DFT results

compound	space group	case	method	remark	result
K2NaNbSe4	-	film, in (100) orientation,, around 12 Å in thickness, indices relative to the ordered structure's axes, outermost Se exchanged for S	r²SCAN	-	EA 3.7 eV
HfCuZn	P-6m2	(11-20) surface, 10.7 Å film	r²SCAN	-	mean nearest-neighbour distance 2.562 angstrom; vertical distance between the film's topmost and bottommost nuclei 8.906 angstrom; shortest interatomic contact 2.395 angstrom
trigonal AlAsSiS	P3m1	-	r²SCAN+D4+SOC	-	volume per atom 23 A^3/atom
tetragonal Sc4RhPd3	P4/mmm	(110) surface, 6.8 Å slab	GGA-PBEsol	doubtful	electronic DOS in a window of about ±0.2 eV centered on the Fermi energy 0.690 states/eV per atom
monoclinic Cu3ScIn2O6	C2/m	-	HSE	-	compression modulus 140 GPa
D022 MoNi3	I4/mmm	(100) surface, 3.5 Å film	r²SCAN	-	surface formation energy 2.8 J/m²
rhombohedral La2Al2Se	R-3m	-	GGA-PBEsol	without LO-TO splitting	maximum zone-center phonon frequency (no LO-TO splitting) 405 cm⁻¹
tetragonal LaNiAs2	P4/nmm	(100) surface, 4.0 Å slab	PET-OMat-S (machine-learned potential)	-	surface formation energy 0.7 J/m²
Ba4SSe3	R-3m	-	GGA-PBEsol	-	frequency of the lowest Γ-point optical mode (negative values denote imaginary frequencies) 49.94 cm⁻¹
tetragonal Ir5Rh3	P4/mmm	-	PET-MAD-S 1.6 (machine-learned potential)	-	compression modulus 276 GPa
T2-Ta5B2Si	-	neutral silicon-on-boron antisite defect, 32-atom host supercell, chemical potentials taken from the elemental phases	HSE	doubtful: it includes the strain energy of another functional's geometry	E_f 0.4 eV
tetragonal VNi2Zn	P4/mmm	(110) surface, 5.4 Å slab	HSE	-	calculated bandgap 0.0 eV